Task: estimate the PET-MAD-S 1.6 (machine-learned potential) result for a (110) slab of MgLaAgIn (#216) (thickness t = 10.3 Å).
Answer: surface energy 0.8 J/m²